Computed values

formula	symmetry	case	functional	average nearest-neighbor distance ⟨d$_{NN}$⟩ [Å]	film thickness (nucleus to nucleus) [Å]	separation of the closest pair of atoms [Å]
PdAu$_{2}$Sn$_{2}$Sb$_{2}$(110) slab	C2/m	film 11.8 angstroms in thickness	DFT-r2SCAN	2.710	10.66	2.685
Hf$_{5}$MnSb$_{2}$(101) slab	I4/mcm	film 12.2 angstroms in thickness	DFT-PBEsol	2.688	10.97	2.455
Zn4Al3	P63/m	(0001) surface, 4.6 Å film	DFT-r2SCAN	2.725	2.626	2.711
MgHfZrPd(110) slab	P4mm	film 11.5 angstroms in thickness	DFT-r2SCAN	2.814	9.406	2.688
Co$_{5}$Pd$_{3}$(11-20) slab	P3m1	film 5.2 angstroms in thickness	DFT-PBEsol	2.385	4.200	2.285
CaF2-type platinum dialuminide(311) slab	-	film 7.1 angstroms in thickness	DFT-r2SCAN	2.463	5.967	2.434
CdGeTeO$_{6}$(11-20) slab	P312	film 7.6 angstroms in thickness	DFT-r2SCAN	1.891	7.049	1.705
PdAgF$_{4}$(100) slab	C2/m	film 10.7 angstroms in thickness	DFT-PBEsol	2.048	9.621	1.955